DFT results

[DFT-PBE] orthorhombic VTa (Cmmm, No. 65), superlattice with a 1 + 1 repeat: mean interatomic distance between tantalum and its 8 nearest neighbouring atoms = 2.755 angstrom